A sheet of Ge2ZrF8 (space group C2/m) (2 layers) was studied in hybrid DFT (HSE06) (remark: doubtful), where its hole effective mass mh* harmonically averaged over directions equals 1.593 m₀.
MgCd2Zn5O8 (space group Pm, monoclinic) was studied in DFT-PBEsol, where its hole effective mass mh* harmonically averaged over directions equals 0.362 m₀ and its mixing enthalpy with respect to Pm Mg3Zn5O8 and Pm Cd3Zn5O8 equals -6.539 meV per atom.
Within SOGGA, Zn5SSe2Te2 (space group Cm) (remark: doubtful) is found to have a hole effective mass mh* harmonically averaged over directions of 0.206 m₀.
Within hybrid DFT (HSE06), Cs2PoAt6 (space group Fm-3m, cubic) (remark: doubtful) is found to have a hole effective mass mh* harmonically averaged over directions of 0.769 m₀.
A sheet of ScBiSb2Se6 (space group Cm) (2 layers) was studied in DFT (LDA) (remark: doubtful: the gap is so narrow that the bands may be inverted), where its hole effective mass mh* harmonically averaged over directions equals 0.888 m₀.
Within r²SCAN+D4, Ba2HgO2Br2 (space group C2/m) (remark: doubtful) is found to have a hole effective mass mh* harmonically averaged over directions of 2.985 m₀.
Pt2AgS3 (space group P-3m1, trigonal) was studied in TPSS, where its hole effective mass mh* harmonically averaged over directions equals 0.589 m₀.
Mg6NiO8 (space group Fm-3m, cubic) was studied in HSE12, where its hole effective mass mh* harmonically averaged over directions equals 1.324 m₀, its Hill shear modulus equals 118.4 GPa, its VRH Young's modulus equals 284.9 GPa, its elastic constant C11 equals 301.9 GPa, its elastic constant C12 equals 89.18 GPa and its elastic constant C44 equals 127.1 GPa.